First-principles data

According to DFT (r2SCAN), an isolated [0001] wire in vacuum, 0.59 nm in diameter, of Al3Ni2 in P-3m1 (10 atoms per unit cell, composition Al6Ni4) has a proportion of bulk bonds up to 2.91 Å long missing from the unrelaxed as-cut structure of 43 % and an undercoordinated atom fraction (as cut, before relaxation) of 100 %.

At the DFT (r2SCAN) level, an isolated [100] wire in vacuum, 0.82 nm in diameter, of Al2Pt in Fm-3m (18 atoms per unit cell, composition Al12Pt6) shows a proportion of bulk bonds up to 3.07 Å long missing from the unrelaxed as-cut structure of 31 % and an undercoordinated atom fraction (as cut, before relaxation) of 83 %.